Computed values

Q: What does GAM give for HgZnSn2Sb4 (mercury zinc tin antimonide) (Aem2) (remark: doubtful: it includes the strain energy of another functional's geometry)?
A: The E_f is 0.08 eV per atom.

Task: estimate the optPBE-vdW result for Mg3Sc2O6 (R3m) (remark: doubtful: it includes the strain energy of another functional's geometry).
Answer: E_f -3.25 eV per atom